DFT results

Co2Sc6Sb (Immm) by r2SCAN meta-GGA -> calculated electronic band gap 0.00 eV
Nb4GeC2N (P-6m2) by r2SCAN meta-GGA -> density of electronic states at ε_F 0.41 per eV per atom
ordered Hf1.5Ti0.5Ru (P4/mmm) by r2SCAN meta-GGA -> average volume per atom 17.9 Å^3/atom
α-stannous oxide (P4/nmm) by HSE06 hybrid DFT -> calculated electronic band gap 0.27 eV; vs experimental value: band gap = 0.7 eV (indirect, approximate)
Ca3Cu2Si4 (C2/m) by r2SCAN meta-GGA -> absorptive part ε_2 of the interband dielectric function averaged from 800 to 2500 nm 15
Sn2PTe (R-3m) by r2SCAN+rVV10 -> calculated electronic band gap 0.00 eV
C13H10N2O4 (P-1) by r2SCAN+rVV10 -> pressure coefficient of the band gap dE_g/dP -184 meV/GPa, calculated V(dE_g/dV) 2.34 eV, calculated volume deformation potential of the minimum direct band gap 2.18 eV, bulk modulus 12.7 GPa
Hf3SiO8 (P-43m) by r2SCAN meta-GGA -> m*_DOS (electrons) 3.4 mₑ, electron effective density of states (Nc) at 300 K 1.6e+20 cm⁻³, energy separation to the next conduction band 0.00 eV, effective hole mass 5.5 mₑ, valence-band density-of-states effective mass 22 mₑ, effective density of states in the valence band at 300 K 2.7e+21 cm⁻³